Formula	System	Functional	Change in zero-point energy from the adsorbed initial state to the transition state [eV]	ZPE contribution to the barrier height measured from the separated reactants [eV]	Change in zero-point energy from isolated reactants to isolated products [eV]
α-cristobalite SiO$_{2}$(101) surface with 4.9 single silanol groups/nm²	reaction O-InMe2* + O → O-InMe(CH2)* + OH (hydrogen abstraction by a radical; following O-H* + InMe3 → O-InMe2* + CH4; the grafted In is bonded to one O and one OH of the surface), 1.63 nm² cell	r2SCAN+rVV10	-0.15	-0.13	-0.14